CsTaF6 (space group Fm-3m)
functional: PET-MAD-S 1.6 (machine-learned potential)
K_0: 14 GPa

Rb₄H₄TeSSe₂ (space group Cm)
functional: PBEsol
K_0: 11 GPa

Mg2HgZn2Te5 (space group R3m)
functional: PET-OMAD-S (machine-learned potential)
K_0: 40 GPa

Bi₂Ba₃O₈ (space group R-3m)
functional: PBEsol
K_0: 67 GPa

AlInSc₂N₄ (space group Cmmm)
functional: PBEsol
K_0: 209 GPa

Al4N3P (space group Cm)
functional: PET-MAD-S 1.6+D3(BJ) (machine-learned potential)
K_0: 160 GPa

CsRbLi2S2 (space group P4mm)
functional: SG4
K_0: 21 GPa

GaBiO₃ (space group R3c)
functional: r2SCAN
K_0: 123 GPa